First-principles data

Task: estimate the r2SCAN result for HfZrPd6 (P63/mmc).
Answer: volume 15.9 Å³ per atom

Q: What does r2SCAN give for Ti4NbCo5 (P4/mmm)?
A: The volume is 13.6 Å³ per atom.